Within HSE06, NiSeO3 in Pnma is found to have a computed minimum direct band gap of 4.47 eV.